## Pb₂Ge₃ [No. 160]
PET-OMAD-S (machine-learned potential) results
elastic constant C44: 14.05 GPa
Poisson's ratio νH in the Hill approximation: 0.324
aggregate compressional wave velocity VP: 3.073 km s⁻¹
vt (polycrystal): 1.569 km s⁻¹
θD^el: 168.8 K

## Li2PdH6 [Fm-3m]
DFT (PBEsol) results
elastic constant C44: 30.57 GPa
Poisson's ratio νH in the Hill approximation: 0.186
aggregate compressional wave velocity VP: 4.800 km s⁻¹
vt (polycrystal): 2.982 km s⁻¹
θD^el: 493.0 K

## TiCu₂ [No. 191]
EAM (force field) results
elastic constant C44: 24.55 GPa
Poisson's ratio νH in the Hill approximation: 0.316
aggregate compressional wave velocity VP: 4.830 km s⁻¹
vt (polycrystal): 2.504 km s⁻¹
θD^el: 346.0 K

## KTlI₂ [No. 160]
PET-OMat-S (machine-learned potential) results
elastic constant C44: 6.64 GPa
Poisson's ratio νH in the Hill approximation: 0.306
aggregate compressional wave velocity VP: 2.038 km s⁻¹
vt (polycrystal): 1.077 km s⁻¹
θD^el: 99.86 K

## Cd₂SnSiP₄ [No. 82]
PET-OMat-S (machine-learned potential) results
elastic constant C44: 45.59 GPa
Poisson's ratio νH in the Hill approximation: 0.278
aggregate compressional wave velocity VP: 4.977 km s⁻¹
vt (polycrystal): 2.761 km s⁻¹
θD^el: 318.1 K

## HfWO4 [I41md]
MACE-MPA-0 (machine-learned potential) results
elastic constant C44: 71.73 GPa
Poisson's ratio νH in the Hill approximation: 0.341
aggregate compressional wave velocity VP: 5.697 km s⁻¹
vt (polycrystal): 2.798 km s⁻¹
θD^el: 402.4 K

## Ba₂PdAuP₂ [No. 187]
DFT (PBEsol) results
elastic constant C44: 31.84 GPa
Poisson's ratio νH in the Hill approximation: 0.291
aggregate compressional wave velocity VP: 4.023 km s⁻¹
vt (polycrystal): 2.183 km s⁻¹
θD^el: 250.8 K

## BeAl₂SiAs₄ [No. 121]
PET-OMat-S (machine-learned potential) results
elastic constant C44: 59.40 GPa
Poisson's ratio νH in the Hill approximation: 0.227
aggregate compressional wave velocity VP: 5.931 km s⁻¹
vt (polycrystal): 3.527 km s⁻¹
θD^el: 418.3 K

## Zr6Zn2AlIn3 [I4mm]
PET-OMAD-S (machine-learned potential) results
elastic constant C44: 78.32 GPa
Poisson's ratio νH in the Hill approximation: 0.302
aggregate compressional wave velocity VP: 4.692 km s⁻¹
vt (polycrystal): 2.501 km s⁻¹
θD^el: 308.3 K

## Cu5Pb [R32]
SevenNet-0 (machine-learned potential) results
elastic constant C44: 22.41 GPa
Poisson's ratio νH in the Hill approximation: 0.420
aggregate compressional wave velocity VP: 3.572 km s⁻¹
vt (polycrystal): 1.329 km s⁻¹
θD^el: 184.1 K

## CsScSeTe [No. 160]
PET-OMat-S (machine-learned potential) results
elastic constant C44: 20.71 GPa
Poisson's ratio νH in the Hill approximation: 0.251
aggregate compressional wave velocity VP: 3.484 km s⁻¹
vt (polycrystal): 2.010 km s⁻¹
θD^el: 207.0 K

## Pb₂AlTaO₆ [No. 123]
MACE-MPA-0 (machine-learned potential) results
elastic constant C44: 105.3 GPa
Poisson's ratio νH in the Hill approximation: 0.262
aggregate compressional wave velocity VP: 5.633 km s⁻¹
vt (polycrystal): 3.199 km s⁻¹
θD^el: 453.8 K

## Ag₅Sn [No. 155]
MACE-MPA-0 (machine-learned potential) results
elastic constant C44: 18.46 GPa
frequency of the highest optical mode at Γ in the computed cell: 133.2 cm⁻¹
Poisson's ratio νH in the Hill approximation: 0.366
aggregate compressional wave velocity VP: 3.057 km s⁻¹
vt (polycrystal): 1.407 km s⁻¹
θD^el: 177.0 K

## MgZn₃S₂Te₂ [No. 160]
PET-OMAD-S+D3(BJ) (machine-learned potential) results
elastic constant C44: 10.08 GPa
Poisson's ratio νH in the Hill approximation: 0.358
aggregate compressional wave velocity VP: 4.156 km s⁻¹
vt (polycrystal): 1.956 km s⁻¹
θD^el: 228.5 K

## Ba2CuO2I [R-3m]
PET-OMAD-S (machine-learned potential) results
elastic constant C44: 10.73 GPa
Poisson's ratio νH in the Hill approximation: 0.355
aggregate compressional wave velocity VP: 3.382 km s⁻¹
vt (polycrystal): 1.605 km s⁻¹
θD^el: 179.1 K

## MgCdMn4Te6 [P3m1]
DFT (PBEsol) results
remark: not the ground state
elastic constant C44: 9.66 GPa
largest on-site spin moment: 4.448 μ_B
Poisson's ratio νH in the Hill approximation: 0.370
aggregate compressional wave velocity VP: 3.293 km s⁻¹
vt (polycrystal): 1.498 km s⁻¹
θD^el: 159.1 K

## CsYCdBr₆ [No. 149]
PET-OMAD-S+D3(BJ) (machine-learned potential) results
remark: doubtful: it relaxed to a cell whose proportions differ from the given one's by over 8%
elastic constant C44: 5.89 GPa
Poisson's ratio νH in the Hill approximation: 0.350
aggregate compressional wave velocity VP: 2.259 km s⁻¹
vt (polycrystal): 1.086 km s⁻¹
θD^el: 110.3 K

## WPt₄ [No. 87]
EAM (force field) results
elastic constant C44: 52.61 GPa
frequency of the highest optical mode at Γ in the computed cell: 145.1 cm⁻¹
Poisson's ratio νH in the Hill approximation: 0.420
aggregate compressional wave velocity VP: 3.648 km s⁻¹
vt (polycrystal): 1.353 km s⁻¹
θD^el: 182.8 K

## LaCoP [No. 109]
PET-OMat-S (machine-learned potential) results
elastic constant C44: 42.27 GPa
Poisson's ratio νH in the Hill approximation: 0.326
aggregate compressional wave velocity VP: 4.863 km s⁻¹
vt (polycrystal): 2.474 km s⁻¹
θD^el: 309.6 K

## MgIrRhAl [No. 216]
DFT (PBEsol) results
elastic constant C44: 113.7 GPa
free-carrier plasma energy averaged over all directions: 6.649 eV
direction-averaged ρλ: 10.63 10⁻¹⁶ Ω m²
Poisson's ratio νH in the Hill approximation: 0.261
aggregate compressional wave velocity VP: 5.622 km s⁻¹
vt (polycrystal): 3.197 km s⁻¹

## MgHgSnPbP₄ [No. 82]
PET-MAD-S 1.6 (machine-learned potential) results
elastic constant C44: 33.27 GPa
frequency of the highest optical mode at Γ in the computed cell: 358.4 cm⁻¹
excess enthalpy over a mechanical mixture of I4̄ MgHgSn₂P₄ and I4̄ MgHgPb₂P₄: -0.878 meV per atom
Poisson's ratio νH in the Hill approximation: 0.320
aggregate compressional wave velocity VP: 4.124 km s⁻¹
vt (polycrystal): 2.122 km s⁻¹

## NbAsP [No. 129]
PET-OMat-S (machine-learned potential) results
elastic constant C44: 81.07 GPa
Poisson's ratio νH in the Hill approximation: 0.255
aggregate compressional wave velocity VP: 6.207 km s⁻¹
vt (polycrystal): 3.558 km s⁻¹
θD^el: 464.5 K

## Mg₃Ir₂RhAl₃ [No. 189]
PET-OMAD-S (machine-learned potential) results
elastic constant C44: 62.11 GPa
Poisson's ratio νH in the Hill approximation: 0.307
aggregate compressional wave velocity VP: 5.123 km s⁻¹
vt (polycrystal): 2.703 km s⁻¹
θD^el: 361.9 K

## Pb₆SiO₈ [No. 216]
DFT (PBEsol) results
elastic constant C44: 26.98 GPa
Poisson's ratio νH in the Hill approximation: 0.252
aggregate compressional wave velocity VP: 2.859 km s⁻¹
vt (polycrystal): 1.646 km s⁻¹
θD^el: 201.3 K

## Hg₃Zn₃Se₅Te [No. 156]
DFT (PBEsol) results
elastic constant C44: 15.84 GPa
Poisson's ratio νH in the Hill approximation: 0.348
aggregate compressional wave velocity VP: 3.356 km s⁻¹
vt (polycrystal): 1.619 km s⁻¹
θD^el: 181.8 K

## LaIr₅Al₂ [No. 139]
PET-OMat-S (machine-learned potential) results
elastic constant C44: 96.09 GPa
Poisson's ratio νH in the Hill approximation: 0.286
aggregate compressional wave velocity VP: 4.586 km s⁻¹
vt (polycrystal): 2.510 km s⁻¹
θD^el: 331.1 K

## Al₅PAs₂Sb₂ [No. 160]
PET-MAD-S 1.6 (machine-learned potential) results
elastic constant C44: 32.09 GPa
Poisson's ratio νH in the Hill approximation: 0.264
empirical-model Hv: 5.242 GPa
aggregate compressional wave velocity VP: 5.392 km s⁻¹
vt (polycrystal): 3.054 km s⁻¹
θD^el: 346.0 K

## V₃Cu₂ [No. 139]
SevenNet-0 (machine-learned potential) results
elastic constant C44: 36.43 GPa
Poisson's ratio νH in the Hill approximation: 0.409
aggregate compressional wave velocity VP: 6.334 km s⁻¹
vt (polycrystal): 2.489 km s⁻¹
θD^el: 357.4 K

## NaLi2P [Fm-3m]
DFT (PBEsol) results
elastic constant C44: 33.14 GPa
Poisson's ratio νH in the Hill approximation: 0.205
aggregate compressional wave velocity VP: 6.493 km s⁻¹
vt (polycrystal): 3.956 km s⁻¹
θD^el: 528.3 K

## ScTiRh [No. 129]
PET-OMAD-S (machine-learned potential) results
elastic constant C44: 51.23 GPa
Poisson's ratio νH in the Hill approximation: 0.302
aggregate compressional wave velocity VP: 5.109 km s⁻¹
vt (polycrystal): 2.723 km s⁻¹
θD^el: 352.1 K

## BaAgSn [No. 187]
SevenNet-0 (machine-learned potential) results
remark: doubtful: it relaxed to a cell whose proportions differ from the given one's by over 8%
elastic constant C44: 13.18 GPa
Poisson's ratio νH in the Hill approximation: 0.314
aggregate compressional wave velocity VP: 2.950 km s⁻¹
vt (polycrystal): 1.536 km s⁻¹
θD^el: 158.8 K

## In₂Ga₂AsSb₃ [No. 156]
PET-MAD-S 1.6 (machine-learned potential) results
elastic constant C44: 20.69 GPa
Poisson's ratio νH in the Hill approximation: 0.279
empirical-model Hv: 3.709 GPa
aggregate compressional wave velocity VP: 3.808 km s⁻¹
vt (polycrystal): 2.108 km s⁻¹
θD^el: 224.1 K